| crystal | space group | case | functional | work function Φ [eV] |
|---|---|---|---|---|
| Nb7Ru | I4/mmm | (100) surface, 4.6 Å film | PBEsol | 4.44 |
| TiNi4 | I4/m | (110) surface, 4.0 Å film | r2SCAN+rVV10 | 4.62 |
| CaCuP<sub>2</sub> | - | thin (100)-oriented layer, with a thickness of about 10 Å, orientation given in the ordered crystal's own axes | r2SCAN | 3.87 |
| rhombohedral MgTiN<sub>2</sub> | No. 166 | (10-10) surface, t<sub>film</sub> = 6.1 Å | LDA | 4.45 |